transition-state theory on r²SCAN+rVV10 predicts that the reaction SiMe2(NMe2)2 → C6H17N2Si* + H* (by C-H scission; SiMe2(NMe2)2 = bis(dimethylamino)dimethylsilane) on clean W(110) surface (at a gas pressure of 10 Pa, in a 1.13 nm² simulation cell) (remark: this method missed its lab check on sticking probabilities; with estimated vibrations) has an Arrhenius activation energy for reaction from the adsorbed state (250 °C) of 0.09 eV, a log10 of the pre-exponential factor for the reaction from the adsorbed state in s⁻¹ at 250 °C of 12.4, a log10 of the first-order rate constant for reaction of the adsorbed species, in s⁻¹, at 250 °C of 11.5, a log10 of the back-reaction rate constant in s⁻¹ at 250 °C of 5.7 and a log10 of the reaction probability per surface collision at 250 °C of 0.0.